DFT results

At the r²SCAN level, Ag10 Ba1 La1 (No. 47) shows an enthalpy of formation of -0.16 eV/atom.